First-principles data

* Ir₆ZrSi₄ [P6̄m2, no. 187]: r2SCAN electric field gradient Vzz at Zr -6.00 ×10²¹ V/m², asymmetry parameter of the electric field gradient at Zr 0.00, absolute value of eQV_zz/h at the zirconium nucleus 25.5 MHz, highest nuclear quadrupole resonance frequency of zirconium 7.66 MHz
* Cd₃CuCl₈ [C2/m, no. 12]: r²SCAN+rVV10 in-plane effective electron mass m*e,∥ 7.1 mₑ, electron effective mass mn* (density of states) 4.2 mₑ, effective density of states in the conduction band at room temperature 2.1e+20 per cm³, gap to the next-higher conduction band in the same spin channel 2.85 eV, hole effective mass 3.1 mₑ, in-plane hole effective mass 2.9 mₑ
* Ag₄Mg₃Ca₂ [Cmce, no. 64]: r2SCAN electric field gradient Vzz at Ca 1.29 ×10²¹ V/m², asymmetry parameter of the electric field gradient at Ca 0.15, absolute value of eQV_zz/h at the calcium nucleus 1.27 MHz, highest nuclear quadrupole resonance frequency of calcium 0.272 MHz
* Nb15W [Cmmm]: r2SCAN nearest-neighbour Nb–W distance 2.80 Å, shortest Nb–Nb bond length 2.82 Å
* La7RuPt4 [Cm]: r2SCAN compression modulus 58 GPa
* PdNa₂RbO₂ [Pnnm, no. 58]: r2SCAN hole effective mass along the c axis 30 mₑ
* K₂MnSO₄F₃ [P2₁/c, no. 14]: r²SCAN+U average net Bader charge per K atom 0.91 e, average net Bader charge per Mn atom 2.00 e, average net Bader charge per S atom 4.07 e, average net Bader charge per O atom -1.41 e, average net Bader charge per F atom -0.74 e
* Pa₂MnCuO₈ [P1, no. 1]: r2SCAN nearest-neighbour Mn–O distance 1.88 Å, nearest-neighbour Cu–O distance 1.92 Å, nearest-neighbour Pa–O distance 2.09 Å
* BiGa₂In₃ [Pn3̄m, no. 224]: r2SCAN (remark: elastically unstable) crystal density 7.09 g/cc
* C₆H₅ClN₆ [Pc, no. 7]: r²SCAN+rVV10 effective mass of electrons 3.80 mₑ
* Ba2ZnGa7 [P-4m2]: r2SCAN volume 22 Å3/atom
* Zn₆TiSc [P6̄m2, no. 187]: r2SCAN formation energy -0.3 eV per atom